| formula | symmetry | functional | density [g/cm³] | energy above competing phases [meV/atom] | cohesive energy [eV/atom] | states at Fermi level [per eV per atom] |
|---|---|---|---|---|---|---|
| YAlB4 | P6/mmm | r2SCAN meta-GGA | 4.36 | 231 | 5.73 | 0.20 |